Calculated properties

We ran HSE on BIn7Se20 (Cm) and found that its computed E_gap is 1.80 eV.
When B36Nb18STa9 (Imm2) (no spin) is calculated with r²SCAN, the computed E_gap is 0.00 eV.